Formula, Symmetry, Functional, Result
Al2N, Pc, r²SCAN, crystal density 3.01 g cm⁻³; E_compound − E_competing phases 49 meV atom⁻¹; E_coh 5.03 eV atom⁻¹; DOS at E_F 0.13 per eV per atom
La4AsO2, P-3, r2SCAN+rVV10, crystal density 6.56 g cm⁻³; E_compound − E_competing phases 56 meV atom⁻¹; E_coh 5.92 eV atom⁻¹; DOS at E_F 0.41 per eV per atom
Ga3SbAs2, Cmc21, r2SCAN+rVV10, crystal density 5.47 g cm⁻³; E_compound − E_competing phases 25 meV atom⁻¹; E_coh 3.34 eV atom⁻¹
potassium ferrite (KFeO2), Fdd2, r²SCAN, crystal density 3.36 g cm⁻³; E_compound − E_competing phases 97 meV atom⁻¹; E_coh 4.51 eV atom⁻¹
InTaF3, P1, r²SCAN, crystal density 6.70 g cm⁻³; E_compound − E_competing phases 38 meV atom⁻¹; E_coh 5.07 eV atom⁻¹; DOS at E_F 0.14 per eV per atom
BaTi2Se5, I4/mmm, r²SCAN, crystal density 4.56 g cm⁻³; E_compound − E_competing phases 311 meV atom⁻¹; E_coh 4.29 eV atom⁻¹; DOS at E_F 0.37 per eV per atom
Cs2NiO3, Cmce, r²SCAN, crystal density 4.76 g cm⁻³; E_compound − E_competing phases 55 meV atom⁻¹; E_coh 3.64 eV atom⁻¹
MnZn2, P6/mmm, r²SCAN, crystal density 7.17 g cm⁻³; E_coh 2.17 eV atom⁻¹; DOS at E_F 0.303 per eV per atom
Sn3NbTe5, P3, r2SCAN+rVV10, crystal density 6.35 g cm⁻³; E_compound − E_competing phases 42 meV atom⁻¹; E_coh 3.63 eV atom⁻¹; DOS at E_F 0.27 per eV per atom
RbK3Na2Al2H12, Pn-3m, r²SCAN, crystal density 1.96 g cm⁻³; E_compound − E_competing phases 2 meV atom⁻¹; E_coh 2.37 eV atom⁻¹
Rh3PtZn3Ge, R3m, r²SCAN, crystal density 11.84 g cm⁻³; E_coh 4.36 eV atom⁻¹; DOS at E_F 0.148 per eV per atom
Tl2Cd3Te4, C2/c, r2SCAN+rVV10, crystal density 6.84 g cm⁻³; E_coh 2.49 eV atom⁻¹
TcCCl7, P-1, r2SCAN+rVV10, crystal density 2.82 g cm⁻³; E_compound − E_competing phases 9 meV atom⁻¹; E_coh 3.32 eV atom⁻¹
Pt2SnVSe6, P1, r2SCAN+rVV10, crystal density 7.89 g cm⁻³; E_compound − E_competing phases 52 meV atom⁻¹; E_coh 4.26 eV atom⁻¹; DOS at E_F 0.12 per eV per atom
Cr2MnGe, P4/mmm, r²SCAN, crystal density 6.65 g cm⁻³; E_compound − E_competing phases 54 meV atom⁻¹; E_coh 3.55 eV atom⁻¹; DOS at E_F 0.67 per eV per atom
Al2NbO5, P2, r²SCAN, crystal density 4.35 g cm⁻³; E_compound − E_competing phases 43 meV atom⁻¹; E_coh 6.55 eV atom⁻¹